| Formula | Space group | System | Theory | Remark | Result |
|---|---|---|---|---|---|
| 4H-SiC | - | Si vacancy defect, 4H polytype, charge -3, spin 1/2, on the quasi-cubic site of Si, about Cs symmetry, nucleus: Si with 4 C at 1.83 to 1.91 Å, 1.83 Å from the atom with the most spin, mean of 2 alike | PBEsol on HSE06 geometries | a mean over unlike nuclei or directions; the isotropic part lacks core polarization | ²⁹Si isotropic hyperfine coupling constant 21.3 MHz; A_dip(²⁹Si) (A∥ = A_iso + 2A_dip) 0.27 MHz |
| I* + H2O* → OH* + HI* on Al-terminated Al3Ta(110) | - | - | optB88-vdW//rev-vdW-DF2 | the same calculation in rev-vdW-DF2 missed its lab check; a lower minimum lies just before the saddle | activation barrier with respect to the separately adsorbed reactants 0.52 eV |
| CH2CNHC/Ru(0001) | - | - | r2SCAN+rVV10//rev-vdW-DF2 | the same calculation in rev-vdW-DF2 missed its lab check | energy of formation from CH4(g), NH3(g) and H2(g) 3.40 eV |
| SiIOH adsorbed on Si-terminated tetragonal WSi2(112) | - | - | RPBE//rev-vdW-DF2 | the same calculation in rev-vdW-DF2 missed its lab check | formation energy ΔE_f with respect to gaseous H2O, SiH4, HI and H2 -1.50 eV |
| low-density SiO2 glass | - | one H2O molecule, at one cell's bottleneck, centred 3.02 Å from the nearest atom of the undisturbed glass, closest contact H to O 2.19 Å | PBE0-D3(BJ) on r2SCAN+rVV10 geometries | not checked against measurements; the glass is a bond-switching model; what the saddle joins is unconfirmed; a lower path may be missing; the top is approximate, as no saddle converged | gas permeation barrier, taken as the maximum insertion energy along the easiest path through the glass with respect to the free gas -0.26 eV; activation energy for diffusion, from the most stable site to the top of the easiest path through the glass 0.13 eV |
| clean (0001) surface of β-Si3N4 | - | C atom (in C9H24HfN3; bonded to 3 H, N and Hf) of the adsorbed product of the step Hf(NEtMe)4 → Hf(NEtMe)3* + NEtMe*, coverage 0.67 per nm² | HSE06 ΔSCF on r2SCAN+rVV10 geometries | its lab check passed, but had no case like this; the surface is metastable, as it has a lower form; the product may have lower forms | C 1s binding energy (referenced to the vacuum level of the adsorbate-free surface, calibrated to one measured line) 292.76 eV |
| Se interstitial within a freestanding 2H-MoSe2 monolayer | - | - | r2SCAN+rVV10 | the same atoms are lower as another defect; not checked against measurements | neutral defect formation energy relative to bulk Se 5.47 eV; formation energy in charge state 0 with the chemical potentials at the Mo-rich limit 6.50 eV; formation energy in charge state 0 with the chemical potentials at the Se-rich limit 5.47 eV |
| amorphous 2:1:2 indium-gallium-zinc oxide | - | O atom (bonded to 1 In, 1 Ga and 2 Zn; 3.20 Å from the defect) at interstitial H (charge +1; as a hydroxyl; nearest metals Zn at 2.5 Å, Zn at 2.6 Å, In at 2.8 Å, Zn at 2.9 Å and Zn at 3.0 Å) | DFT (r2SCAN) | not checked against measurements; a learned potential made the glass; without the cell's charged background, about 0.2 eV higher per unit of positive charge; with the core hole its sign may differ | initial-state O 1s core-level binding energy shift relative to the O average in the defect-free film 0.30 eV; initial-state ΔBE(O 1s) vs. the same atom without the defect 0.10 eV |
| α-GaN | - | Ge-for-Ga substitution, charge +1, no free-carrier scattering, 1e20 defects/cm³ | HSE06 (partly with r2SCAN force constants) + T-matrix and Boltzmann transport | the same calculation in r2SCAN missed its lab check on dopants that give free carriers | average phonon-defect relaxation rate 1/τ at 1 THz, mass mismatch only 7.6e-05 ns⁻¹; average phonon-defect relaxation rate 1/τ at 1.5 THz, mass mismatch only 0.00040 ns⁻¹; average phonon-defect relaxation rate 1/τ at 2 THz, mass mismatch only 0.0014 ns⁻¹; average phonon-defect relaxation rate 1/τ at 3 THz, mass mismatch only 0.0088 ns⁻¹; average phonon-defect relaxation rate 1/τ at 4 THz, mass mismatch only 0.050 ns⁻¹; average phonon-defect relaxation rate 1/τ at 6 THz, mass mismatch only 0.24 ns⁻¹ |
| gas-phase dissociative ionization e⁻ + Ti(OiPr)3 → Ti(OiPr)2⁺ + OiPr + 2 e⁻ | - | - | B2GP-PLYP-D3(BJ)//ωB97X-D3(BJ) | not checked against measurements | thermochemical reaction threshold ΔE(0 K) 10.89 eV |
| 3R-MoS2 | R3m | P-for-S substitution, on the 3a site with 3 Mo neighbours at a mean 2.40 Å, in the growth that favours it most, with chemical potentials relative to the elements of -0.28 eV for P and -0.9 eV for S | r2SCAN+rVV10 with HSE06 band edges + a hydrogenic model with r2SCAN's band mass | not checked against measurements | formation energy in the 0 charge state with the Fermi level at the valence band maximum 1.27 eV |
| single copper adatom on suspended monolayer GaS without defects | - | - | r2SCAN+rVV10 | this method missed its lab check | binding energy at the global-minimum site with respect to the free atom, positive if bound 1.57 eV; energy of the Cu atom at its global minimum site, bulk Cu as reference 2.57 eV |
| surface reaction CH2CCH_ads → CH2C_ads + CH_ads at the Al/Rh-terminated (110) surface of RhAl | - | - | r2SCAN+rVV10//rev-vdW-DF2 | not checked against measurements | reaction energy for separately adsorbed reactants and products 1.21 eV |
| a-InGaZnO4 at a low density of 5.53 g/cm³ | - | Zn atom (bonded to 4 O; 2.37 Å from the defect) at interstitial H (charge +1; as a hydroxyl; nearest metals Zn at 2.4 Å, Zn at 2.4 Å, Zn at 2.4 Å, Ga at 2.4 Å and In at 2.7 Å) | DFT (r2SCAN) | such values missed their lab check; a learned potential made the glass | C_Q (e²qQ/h) of ⁶⁷Zn 25.5 MHz; EFG asymmetry parameter η 0.62 |
| amorphous 2:2:1 indium-gallium-zinc oxide | - | Zn atom (neighbours O at 1.98, 1.99 and 2.23 Å; H at 1.65 Å; nearest metal Ga at 3.10 Å; 1.65 Å from the defect) at interstitial H (charge -1; as H on metal; nearest metals Zn at 1.6 Å, In at 2.0 Å, In at 3.3 Å, Ga at 3.4 Å and In at 3.6 Å) | HSE06 ΔSCF on r2SCAN geometries | not checked against measurements; a learned potential made the glass; usually not the lowest form at this charge; includes a lasting rearrangement of the glass; without the cell's charged background, about 0.2 eV higher per unit of positive charge | core-electron binding energy shift ΔCEBE of Zn 2p from the Zn mean in the defect-free film 0.31 eV |
| S substituting for Mo at the coincidence interface of tetragonal MoSi2(110) with two sheets of graphene | - | most stable site, one solute atom per 0.71 nm², matched at 4:13 surface cells, rotated by 13.9°, graphene strained by 2.1% and 1.8% | r2SCAN+rVV10 | an idealized interface, with no sites tried inside the graphene | distance from the S solute to the nearest Si atom 2.13 Å; distance from the S solute to the nearest Mo atom 2.52 Å; distance from the S solute to the nearest C atom 2.66 Å; Bader charge on the S solute atom -1.40 e; S solute Voronoi volume 18.2 Å^3 |